Calculated properties

Crystal, Space group, Functional, Calculated smallest direct gap [eV]
Be2Ge2P3As, C2, DD-r2SCANH, 1.889